First-principles data

Task: estimate the r2SCAN+rVV10 on rescaled rev-vdW-DF2 geometries result for inward diffusion of O at the Si-terminated NbSi2(10-12) surface (the most weakly bound atom of an adsorbed layer of 9.8 O atoms/nm² (10 per cell), with the others left on the surface, from its most stable site on the surface to that up to 2.15 Å deep) (remark: not checked against measurements; the layer reconstructs the surface, and other reconstructions may be lower; metastable, as a structure with one of the layer's atoms under the surface lies lower; the saddle leads to a state with another adatom moved).
Answer: overall activation barrier Ea (not ZPE-corrected) 2.30 eV